HgAs2O6 [P6_3/mcm] | r2SCAN | electronic contribution to the dielectric constant from r2SCAN 4.31
LaAcBr6 [P-6] | r2SCAN | electronic contribution to the dielectric constant from r2SCAN 3.97
Cd3Se2Br2 [P-4m2] | r2SCAN | electronic contribution to the dielectric constant from r2SCAN 4.76
CaCd2Sb2 [P-3m1] | r2SCAN | electronic contribution to the dielectric constant from r2SCAN 13.34
NaH2Se(SeH) [P21] | r2SCAN | electronic contribution to the dielectric constant from r2SCAN 3.38
Li5TaO5 [C2/m] | r2SCAN | electronic contribution to the dielectric constant from r2SCAN 3.39
Cd2SbP2Br [C2/c] | r2SCAN | electronic contribution to the dielectric constant from r2SCAN 8.51
Cs2TlBiCl6 [Fm-3m] | r2SCAN | electronic contribution to the dielectric constant from r2SCAN 3.64
LiGe2S [P-3m1] | r2SCAN | electronic contribution to the dielectric constant from r2SCAN 11.94
CsNa2BP2 [I4/mmm] | r2SCAN | electronic contribution to the dielectric constant from r2SCAN 4.46
Tl4BSe3Cl [R3m] | r2SCAN | electronic contribution to the dielectric constant from r2SCAN 6.66
Cs2LiBiCl6 [Fm-3m] | r2SCAN | electronic contribution to the dielectric constant from r2SCAN 3.20